Simulation summary

RuAl (Pm3̄m), freestanding 1.04 nm thick membrane with (100) surface orientation, made, thickness 7 atomic layers, two Al-terminated surfaces, plus an ordered top-side N adlayer, areal density 5.6 at./nm², T = 300 K, I ∥ [011] / RPBE on rescaled r²SCAN geometries (remark: not checked against measurements) / Sharvin conductance per unit width with E_F shifted by -0.2 eV 10.4 G₀/nm / Sharvin conductance per unit width with E_F shifted by -0.1 eV 8.77 G₀/nm / Sharvin conductance per unit width with E_F shifted by +0.1 eV 6.82 G₀/nm / Sharvin conductance per unit width with E_F shifted by +0.2 eV 6.49 G₀/nm
Au (Fm-3m), free-standing 4.05 nm thick (111) film, 17 atomic layers, 300 K, current along [1-21] / DFT-r2SCAN (remark: not checked against measurements) / Sharvin conductance per unit width with E_F shifted by -0.2 eV 42.2 G₀/nm / Sharvin conductance per unit width with E_F shifted by -0.1 eV 42.7 G₀/nm / Sharvin conductance per unit width with E_F shifted by +0.1 eV 43.8 G₀/nm / Sharvin conductance per unit width with E_F shifted by +0.2 eV 44.0 G₀/nm
MoP (P-6m2), free-standing 0.8 nm thick (0001) film, 5 atomic layers, both faces Mo-terminated, with 5.5 F atoms/nm² adsorbed in an ordered layer on the top face, 300 K, current along [11-20] / RPBE on rescaled r²SCAN geometries (remark: not checked against measurements) / width-normalized ballistic conductance 6.64 G₀/nm / Sharvin conductance per unit area 0.643 ×10¹⁵ S/m² / ballistic conductance per unit area relative to bulk 1.07 / fraction of bulk conductivity at the same constant scattering time 0.455
Ir (Fm-3m), free-standing 3.08 nm thick (100) film, 16 atomic layers, 300 K, current along [001] / RPBE on rescaled r²SCAN geometries (remark: not checked against measurements) / width-normalized ballistic conductance 67.4 G₀/nm / Sharvin conductance per unit area 1.68 ×10¹⁵ S/m² / ballistic conductance per unit area relative to bulk 0.836 / fraction of bulk conductivity at the same constant scattering time 0.693
Mo (Im3̄m), freestanding 0.67 nm thick membrane with (110) surface orientation, made, slab of 3 atomic layers, ordered N adlayer (7.1 atoms/nm²) on the top surface, 300 K, transport along [11̄1̄] / RPBE on rescaled r²SCAN geometries (remark: not checked against measurements) / Sharvin conductance per unit width with E_F shifted by -0.2 eV 9.06 G₀/nm / Sharvin conductance per unit width with E_F shifted by -0.1 eV 8.45 G₀/nm / Sharvin conductance per unit width with E_F shifted by +0.1 eV 8.63 G₀/nm / Sharvin conductance per unit width with E_F shifted by +0.2 eV 8.99 G₀/nm
MoSi2 (I4/mmm), free-standing 0.59 nm thick (101) film, 6 atomic layers, both faces Si-terminated and cut 0.99 Å above the next Mo layer, with 7.4 Cl atoms/nm² adsorbed in an ordered layer on the top face, 300 K, current along [1-1-1] / PBEsol on rescaled r²SCAN geometries (remark: not checked against measurements; the adsorbed atoms are so close that they probably repel and overlap) / width-normalized ballistic conductance 2.70 G₀/nm / Sharvin conductance per unit area 0.354 ×10¹⁵ S/m² / ballistic conductance per unit area relative to bulk 2.28 / fraction of bulk conductivity at the same constant scattering time 1.36 / ballistic conductance relative to the clean film along the same crystal direction 0.597
RhAl (Pm3̄m), freestanding 0.63 nm thick membrane with (110) surface orientation, made, slab of 3 atomic layers, ordered H adlayer (8 atoms/nm²) on the top surface, 300 K, transport along [11̄0] / PBEsol on rescaled r²SCAN geometries (remark: not checked against measurements) / width-normalized ballistic conductance 4.94 G₀/nm / Sharvin conductance per unit area 0.607 ×10¹⁵ S/m² / ballistic conductance per unit area relative to bulk 1.44 / fraction of bulk conductivity at the same constant scattering time 1.12 / ballistic conductance relative to the clean film along the same crystal direction 0.903
WSi₂ (I4/mmm), freestanding 0.91 nm thick membrane with (110) surface orientation, made, d = 4 ML, current parallel to [11̄1̄], T = 300 K / PBEsol on rescaled r²SCAN geometries (remark: not checked against measurements) / width-normalized ballistic conductance 6.92 G₀/nm / Sharvin conductance per unit area 0.591 ×10¹⁵ S/m² / ballistic conductance per unit area relative to bulk 3.52 / fraction of bulk conductivity at the same constant scattering time 1.93
NiSi₂ (Fm3̄m), freestanding 0.62 nm thick membrane with (111) surface orientation, made, 6 atomic planes, both sides ending in Si 0.78 Å above the adjacent Ni plane as cut, ordered H overlayer adsorbed on the upper side at 8 atoms nm⁻², current in the [101̄] direction at 300 K / DFT-r2SCAN (remark: not checked against measurements; magnetic here, unlike the bulk, perhaps spuriously) / width-normalized ballistic conductance 4.19 G₀/nm / Sharvin conductance per unit area 0.522 ×10¹⁵ S/m² / ballistic conductance per unit area relative to bulk 0.948 / fraction of bulk conductivity at the same constant scattering time 0.906 / majority-spin fraction of the ballistic conductance 37 %
NbAs (I4₁md), freestanding 1.77 nm thick membrane with (001) surface orientation, made, asymmetric slab of 12 atomic layers, Nb-terminated top surface, T = 300 K, transport along the lower-conductivity in-plane <100> direction / RPBE on rescaled r²SCAN geometries (remark: not checked against measurements) / width-normalized ballistic conductance 5.93 G₀/nm / Sharvin conductance per unit area 0.258 ×10¹⁵ S/m² / ballistic conductance per unit area relative to bulk 4.83 / fraction of bulk conductivity at the same constant scattering time 3.34 / majority-spin fraction of the ballistic conductance 50 %
Rh (Fm3̄m), freestanding 0.76 nm thick membrane with (100) surface orientation, made, slab of 4 atomic layers, ordered H adlayer (6.9 atoms/nm²) on the top surface, 300 K, transport along [001] / DFT-r2SCAN (remark: not checked against measurements; magnetic here, unlike the bulk, perhaps spuriously; functionals differ widely on its moments) / width-normalized ballistic conductance 15.5 G₀/nm / Sharvin conductance per unit area 1.58 ×10¹⁵ S/m² / ballistic conductance per unit area relative to bulk 0.662 / fraction of bulk conductivity at the same constant scattering time 0.395 / majority-spin fraction of the ballistic conductance 38 % / ballistic conductance relative to the clean film along the same crystal direction 0.889
Al₃Sc (Pm3̄m), freestanding 1.89 nm thick membrane with (111) surface orientation, made, slab of 8 atomic layers, ordered H adlayer (3.5 atoms/nm²) on the top surface, 300 K, transport along [101̄] / DFT-r2SCAN (remark: not checked against measurements) / width-normalized ballistic conductance 7.91 G₀/nm / Sharvin conductance per unit area 0.325 ×10¹⁵ S/m² / ballistic conductance per unit area relative to bulk 0.568 / fraction of bulk conductivity at the same constant scattering time 0.332 / ballistic conductance relative to the clean film along the same crystal direction 0.843
Ta (Im3̄m), freestanding 0.7 nm thick membrane with (110) surface orientation, made, slab of 3 atomic layers, ordered Cl adlayer (6.5 atoms/nm²) on the top surface, 300 K, transport along [001] / PBEsol + non-self-consistent spin-orbit coupling on rescaled r²SCAN geometries (remark: not checked against measurements) / width-normalized ballistic conductance 11.6 G₀/nm / Sharvin conductance per unit area 1.29 ×10¹⁵ S/m² / ballistic conductance per unit area relative to bulk 0.692 / fraction of bulk conductivity at the same constant scattering time 0.590 / ballistic conductance relative to the clean film along the same crystal direction 0.710
CoAl (Pm3̄m), freestanding 0.73 nm thick membrane with (111) surface orientation, made, 9 atomic layers, Al-terminated on both sides, T = 300 K, transport along [101̄] / r²SCAN on rescaled PBEsol geometries (remark: not checked against measurements) / Sharvin conductance per unit width with E_F shifted by -0.2 eV 8.84 G₀/nm / Sharvin conductance per unit width with E_F shifted by -0.1 eV 8.14 G₀/nm / Sharvin conductance per unit width with E_F shifted by +0.1 eV 6.44 G₀/nm / Sharvin conductance per unit width with E_F shifted by +0.2 eV 5.59 G₀/nm
Al (Fm3̄m), freestanding 1.84 nm thick membrane with (111) surface orientation, made, d = 8 ML, current parallel to [101̄], T = 300 K / RPBE on rescaled r²SCAN geometries (remark: not checked against measurements) / width-normalized ballistic conductance 29.5 G₀/nm / Sharvin conductance per unit area 1.22 ×10¹⁵ S/m² / ballistic conductance per unit area relative to bulk 0.844 / fraction of bulk conductivity at the same constant scattering time 0.694
IrAl (Pm3̄m), freestanding 1.06 nm thick membrane with (110) surface orientation, made, slab of 5 atomic layers, ordered N adlayer (7.9 atoms/nm²) on the top surface, 300 K, transport along [11̄0] / PBEsol + non-self-consistent spin-orbit coupling on rescaled r²SCAN geometries (remark: not checked against measurements) / Sharvin conductance per unit width with E_F shifted by -0.2 eV 6.90 G₀/nm / Sharvin conductance per unit width with E_F shifted by -0.1 eV 6.62 G₀/nm / Sharvin conductance per unit width with E_F shifted by +0.1 eV 5.08 G₀/nm / Sharvin conductance per unit width with E_F shifted by +0.2 eV 4.47 G₀/nm
PtAl (P2₁3), freestanding 0.98 nm thick membrane with (100) surface orientation, made, at 300 K, transport along the better-conducting in-plane <100> axis, 8 atomic layers thick, two Al/Pt surfaces each cut 0.92 Å above the adjacent Al/Pt layer / RPBE on rescaled r²SCAN geometries (remark: not checked against measurements) / width-normalized ballistic conductance 5.38 G₀/nm / Sharvin conductance per unit area 0.422 ×10¹⁵ S/m² / ballistic conductance per unit area relative to bulk 1.82 / fraction of bulk conductivity at the same constant scattering time 1.79
NiAl (Pm3̄m), freestanding 1.82 nm thick membrane with (110) surface orientation, made, slab of 9 atomic layers, ordered O adlayer (8.6 atoms/nm²) on the top surface, 300 K, transport along [11̄0] / PBEsol on rescaled r²SCAN geometries (remark: not checked against measurements) / Sharvin conductance per unit width with E_F shifted by -0.2 eV 12.7 G₀/nm / Sharvin conductance per unit width with E_F shifted by -0.1 eV 13.3 G₀/nm / Sharvin conductance per unit width with E_F shifted by +0.1 eV 13.9 G₀/nm / Sharvin conductance per unit width with E_F shifted by +0.2 eV 13.6 G₀/nm
CoSi (P2₁3), freestanding 1.24 nm thick membrane with (110) surface orientation, made, T = 300 K, J ∥ [11̄0], thickness 24 atomic layers, Si outermost on both faces, cuts 0.58 Å above the Co/Si layer beneath / RPBE on rescaled r²SCAN geometries (remark: not checked against measurements; functionals differ widely on its moments) / Sharvin conductance per unit width with E_F shifted by -0.2 eV 4.27 G₀/nm / Sharvin conductance per unit width with E_F shifted by -0.1 eV 4.08 G₀/nm / Sharvin conductance per unit width with E_F shifted by +0.1 eV 3.28 G₀/nm / Sharvin conductance per unit width with E_F shifted by +0.2 eV 3.76 G₀/nm
Nb (Im3̄m), freestanding 0.47 nm thick membrane with (110) surface orientation, made, d = 2 ML, current parallel to [001], T = 300 K / RPBE on rescaled r²SCAN geometries (remark: not checked against measurements) / width-normalized ballistic conductance 12.6 G₀/nm / Sharvin conductance per unit area 2.07 ×10¹⁵ S/m² / ballistic conductance per unit area relative to bulk 1.09 / fraction of bulk conductivity at the same constant scattering time 1.07
Pt (Fm-3m), free-standing 0.23 nm thick (111) film, 1 atomic layer, 300 K, current along [10-1] / RPBE on rescaled PBEsol geometries (remark: not checked against measurements) / width-normalized ballistic conductance 7.62 G₀/nm / Sharvin conductance per unit area 2.56 ×10¹⁵ S/m² / ballistic conductance per unit area relative to bulk 1.27 / fraction of bulk conductivity at the same constant scattering time 1.83
Os (P6₃/mmc), freestanding 0.43 nm thick membrane with (0001) surface orientation, made, d = 2 ML, current parallel to [112̄0], T = 300 K / DFT-r2SCAN (remark: not checked against measurements) / width-normalized ballistic conductance 9.39 G₀/nm / Sharvin conductance per unit area 1.69 ×10¹⁵ S/m² / ballistic conductance per unit area relative to bulk 1.43 / fraction of bulk conductivity at the same constant scattering time 1.08
Ru (P6₃/mmc), freestanding 0.64 nm thick membrane with (0001) surface orientation, made, slab of 3 atomic layers, ordered O adlayer (7.9 atoms/nm²) on the top surface, 300 K, transport along [112̄0] / DFT-r2SCAN (remark: not checked against measurements) / Sharvin conductance per unit width with E_F shifted by -0.2 eV 9.54 G₀/nm / Sharvin conductance per unit width with E_F shifted by -0.1 eV 10.0 G₀/nm / Sharvin conductance per unit width with E_F shifted by +0.1 eV 10.6 G₀/nm / Sharvin conductance per unit width with E_F shifted by +0.2 eV 9.49 G₀/nm
NbSi₂ (P6₂22), freestanding 0.88 nm thick membrane with (0001) surface orientation, made, d = 4 ML, current parallel to [112̄0], T = 300 K / DFT-r2SCAN (remark: not checked against measurements) / Sharvin conductance per unit width with E_F shifted by -0.2 eV 6.09 G₀/nm / Sharvin conductance per unit width with E_F shifted by -0.1 eV 7.12 G₀/nm / Sharvin conductance per unit width with E_F shifted by +0.1 eV 6.80 G₀/nm / Sharvin conductance per unit width with E_F shifted by +0.2 eV 5.73 G₀/nm
WC (P6̄m2), freestanding 0.76 nm thick membrane with (101̄0) surface orientation, made, asymmetric slab of 6 atomic layers, C-terminated top surface, T = 300 K, transport along [12̄10] / DFT-r2SCAN (remark: not checked against measurements; a lower magnetic state may have been missed; magnetic here, unlike the bulk, perhaps spuriously; functionals differ widely on its moments) / Sharvin conductance per unit width with E_F shifted by -0.2 eV 12.1 G₀/nm / Sharvin conductance per unit width with E_F shifted by -0.1 eV 11.7 G₀/nm / Sharvin conductance per unit width with E_F shifted by +0.1 eV 9.06 G₀/nm / Sharvin conductance per unit width with E_F shifted by +0.2 eV 8.09 G₀/nm
Pd₂Si (P6̄2m), freestanding 0.56 nm thick membrane with (101̄0) surface orientation, made, 7-atomic-layer slab, both surfaces Pd-terminated, unrelaxed spacing of 0.34 Å to the subsurface Si layer, T = 300 K, transport along [0001] / PBEsol + non-self-consistent spin-orbit coupling on rescaled r²SCAN geometries (remark: not checked against measurements) / width-normalized ballistic conductance 3.00 G₀/nm / Sharvin conductance per unit area 0.417 ×10¹⁵ S/m² / ballistic conductance per unit area relative to bulk 0.879 / fraction of bulk conductivity at the same constant scattering time 0.526
NiSi (Pnma), free-standing 1.79 nm thick (100) film, 28 atomic layers, both faces Si-terminated and cut 0.87 Å above the next Ni layer, 300 K, current along [001] / RPBE on rescaled r²SCAN geometries (remark: not checked against measurements) / Sharvin conductance per unit width with E_F shifted by -0.2 eV 7.24 G₀/nm / Sharvin conductance per unit width with E_F shifted by -0.1 eV 8.03 G₀/nm / Sharvin conductance per unit width with E_F shifted by +0.1 eV 8.01 G₀/nm / Sharvin conductance per unit width with E_F shifted by +0.2 eV 7.70 G₀/nm
TaSi₂ (P6₂22), freestanding 0.44 nm thick membrane with (0001) surface orientation, made, d = 2 ML, current parallel to [112̄0], T = 300 K / DFT-r2SCAN (remark: not checked against measurements) / width-normalized ballistic conductance 3.98 G₀/nm / Sharvin conductance per unit area 0.706 ×10¹⁵ S/m² / ballistic conductance per unit area relative to bulk 1.89 / fraction of bulk conductivity at the same constant scattering time 2.23
TiSi₂ (Fddd), freestanding 0.85 nm thick membrane with (001) surface orientation, made, slab of 4 atomic planes at 300 K, current flow parallel to [100], indexed with a shortest and c longest / RPBE on rescaled r²SCAN geometries (remark: not checked against measurements) / width-normalized ballistic conductance 7.37 G₀/nm / Sharvin conductance per unit area 0.663 ×10¹⁵ S/m² / ballistic conductance per unit area relative to bulk 1.00 / fraction of bulk conductivity at the same constant scattering time 0.600
W (Im-3m), free-standing 0.67 nm thick (110) film, 3 atomic layers, with 7 O atoms/nm² adsorbed in an ordered layer on the top face, 300 K, current along [1-1-1] / PBEsol + non-self-consistent spin-orbit coupling on rescaled r²SCAN geometries (remark: not checked against measurements) / width-normalized ballistic conductance 7.63 G₀/nm / Sharvin conductance per unit area 0.883 ×10¹⁵ S/m² / ballistic conductance per unit area relative to bulk 1.02 / fraction of bulk conductivity at the same constant scattering time 0.589 / ballistic conductance relative to the clean film along the same crystal direction 0.646
TaN (P6̄m2), freestanding 0.73 nm thick membrane with (112̄0) surface orientation, made, d = 5 ML, current parallel to [0001], T = 300 K / DFT-r2SCAN (remark: not checked against measurements; magnetic here, unlike the bulk, perhaps spuriously; functionals differ widely on its moments; very sensitive to the Fermi level) / width-normalized ballistic conductance 4.88 G₀/nm / Sharvin conductance per unit area 0.515 ×10¹⁵ S/m² / ballistic conductance per unit area relative to bulk 21.8 / fraction of bulk conductivity at the same constant scattering time 23.3 / fraction of the ballistic conductance carried by the more conductive spin channel 50 %
VSi2 (P6222), free-standing 0.21 nm thick (0001) film, 1 atomic layer, 300 K, current along [10-10] / PBEsol on rescaled r²SCAN geometries (remark: not checked against measurements) / Sharvin conductance per unit width with E_F shifted by -0.2 eV 4.62 G₀/nm / Sharvin conductance per unit width with E_F shifted by -0.1 eV 4.27 G₀/nm / Sharvin conductance per unit width with E_F shifted by +0.1 eV 3.12 G₀/nm / Sharvin conductance per unit width with E_F shifted by +0.2 eV 3.38 G₀/nm